Crystal	Space group	System	Functional	Computed maximum gap around the Fermi energy [eV]	Computed energy of the lowest unoccupied state relative to the highest occupied state [eV]
Ge₄RuP₄	P1, #1	S on the P site (S_P) (site 4 of 4), 1 of 16 replaced	r²SCAN+D3(BJ)	1.206	0.000
AlVO₄	Pnc2, #30	-	DFT-HSE06	3.430	3.430
In4GaAl3P8	Cm	Sn substituting for Al (site 2 of 2), 1 in 6	DFT-PBEsol	1.082	0.000
Cs2TeO2F4	C2/m	Cl substituting for O, 1 in 8	DFT (LDA)	1.876	0.285
Zn₄Ge₄SiAs₇	C2, #5	two widely spaced dopants	DFT-HSE06	0.807	0.000
RbAgZnSe₂	C2/m, #12	-	DFT-HSE06	2.492	2.492
InSiS₃	-	neutral In vacancy (V_In) in a sheet, cell size N_atoms = 30	PBEsol+D3	0.756	0.000
InAl₄P₄As	R3m, #160	neutral antisite In on the Al sublattice (In_Al) (site 2 of 4), cell size N_atoms = 40	GW (G0W0@PBEsol)	1.637	1.637